[HISS] regular Si-Si bond with added H and OH near the interface of SiO2 on Si0.5Ge0.5(001) strained to Si, depth in Si0.5Ge0.5 = 1.6 Å, relative to interface 1 (remark: one site in one model; a lower structure may be missing; its depth differs with its charge; not checked against measurements): binding energy (positive if bound) relative to a free H atom and a free OH radical (charge 0 before and after) = 5.48 eV, binding energy (positive if bound) relative to a free H atom and a free OH radical (Fermi level at the VBM of Si0.5Ge0.5) = 5.48 eV, binding energy (positive if bound) relative to a free H atom and a free OH radical (Fermi level at mid-gap of Si0.5Ge0.5) = 5.48 eV, binding energy (positive if bound) relative to a free H atom and a free OH radical (Fermi level at the CBM of Si0.5Ge0.5) = 5.48 eV